Simulation summary

Within r2SCAN+rVV10, against HSE06's band edges, a Ti_In center in In2BaSe4 (Fddd) is found to have a defect's donor level, below the conduction-band bottom of 1.07 eV, a defect's acceptor level, above the valence-band top of 2.59 eV and a defect's deepest level, from the nearer band edge of 1.07 eV.
Within r²SCAN, the Zn4Pt(110) surface (I4/m) is found to have a work function of 3.56 eV.
Within r2SCAN+U+rVV10, NiS2O6F2 (R-3) is found to have a bulk modulus of 22 GPa.
the Ni4LaB(10-10) surface (P6/mmm) (ISPIN = 1) was studied in r2SCAN+rVV10, where its surface energy equals 2.11 J/m².
Within r²SCAN, a neutral Mn vacancy in Mn5Al (Cmmm) (Mn-rich) is found to have a defect formation energy of 1.50 eV.
Within r²SCAN, AlMn4Sr7Sb4O24 (P1) is found to have a volume of 12.6 Å³ per atom.
MoSc2O6 (P42/mnm) (temperature: 300, carriers: electrons, doping: 19) was studied in AMSET in r2SCAN with spin-orbit coupling, where its mobility of electrons at 300 K by AMSET equals 9 cm²/(V s), its Seebeck coefficient with 10¹⁹ electrons per cm³ at 300 K by AMSET equals -414 μV/K and its peak power factor with electrons at 300 K by AMSET equals 19.3 μW/(cm K²).
GaFe7 (P4/mmm) was studied in r²SCAN, where its volume equals 11.9 Å³ per atom.